Computed values

[r²SCAN] amorphous oxide with a metal composition of In:Ga:Zn = 3:2:1, O atom (bonded to 2 In, 1 Ga and 1 Zn; to 2 In and 1 Ga without the defect; 3.04 Å from the defect) at an O vacancy holding two H (charge 0; as two H on metals; the missing O was bonded to 2 In, 1 Ga and 1 Zn; nearest metals Zn at 1.9 Å, Ga at 2.1 Å, In at 2.5 Å, In at 3.1 Å and In at 3.6 Å) (remark: not checked against measurements; a learned potential made the glass; with the core hole its sign may differ): initial-state O 1s binding-energy shift (relative to its element's mean in the defect-free film) = 0.41 eV, initial-state O 1s binding-energy shift (relative to the same atom without the defect) = 0.07 eV